DFT results

Formula & Space group & Case & Method & Remark & Result \\
\hline
Si₂CGe & Cm, No. 8 & - & r²SCAN+D3(BJ)+SOC & - & density of electronic states g(E) within roughly 0.4 eV on either side of the Fermi level 0.146 states/eV per atom \\
Ni4Cu3Al & Pmm2 & Hg substituting for Al, 1 in 4 & SOGGA & - & ΔE_sub 2.08 eV \\
Na₃ScBr₆ (0001) & P-31c, No. 163 & film thickness 19.4 Å & HSE12 & - & ionization potential (IP) 8.63 eV \\
Ca₂ScPd₃As₄ & P-4m2, No. 115 & Lu_{Sc}, 1 out of 4 & DFT-PBEsol & - & density of electronic states g(E) within roughly 0.4 eV on either side of the Fermi level 0.375 states/eV per atom \\
Ta₅Mo₂ (001) & I4/mmm, No. 139 & film thickness 11.4 Å & EAM (force field) & - & surface energy γ 2.34 J/m2 \\
InAlAs2 & Amm2 & Sb substituting for As (next to 1 As), 1 in 18 & hybrid DFT (HSE06) & - & ΔE_sub 0.05 eV \\
ZrV₂SnSe₈ & C2, No. 5 & sheet, number of layers: 1 & r²SCAN+D3(BJ) & - & magnetization M 0.18 μ_B/atom \\
Nb₃In & Pm-3n, No. 223 & Fe_{Nb}, 1 out of 24 & HISS & doubtful & total spin moment ms of the cell 3.72 Bohr magnetons \\
LaCuO3 & R-3c & - & DFT-PBEsol & - & density of electronic states g(E) within roughly 0.4 eV on either side of the Fermi level 0.267 states/eV per atom \\
In₂B₂As₃Sb & P1, No. 1 & - & MACE-MPA-0 (machine-learned potential) & doubtful: it relaxed to a cell whose proportions differ from the given one's by over 8% & atomic volume 21.6 A^3/atom \\
TaNbMoCr & F-43m, No. 216 & Ag_{Mo}, 1 out of 8 & DFT (r2SCAN) & - & a-axis length 6.321 angstrom; average distance from the dopant site to its 8 nearest neighbors 2.780 angstrom; relative change in mean atomic volume 0.428 % \\
Mo₂Si₃C₅ & Cm, No. 8 & neutral Si_{Mo}, 30-atom simulation cell & HISS & - & density of electronic states g(E) within roughly 0.4 eV on either side of the Fermi level 0.078 states/eV per atom \\
Mg₃Y₃Ir₂Al & P31m, No. 157 & Pd_{Ir}, 1 out of 6 & DFT (r2SCAN) & - & density of electronic states g(E) within roughly 0.4 eV on either side of the Fermi level 0.591 states/eV per atom \\
Co2PdNi5 & R3m & - & DFT-PBEsol & - & atomic volume 11.0 A^3/atom \\
MoSn₄S₁₀ & C2/m, No. 12 & sheet, number of layers: 1 & HISS & - & magnetization M 0.13 μ_B/atom \\
CuInTe2 & I-42d & Mn substituting for Cu, 1 in 10 & DFT (LDA) & doubtful: the moment doesn't fit the electron count, so bands are partly filled on this k-mesh & theoretical energy of the lowest unoccupied state relative to the highest occupied state 0.000 eV \\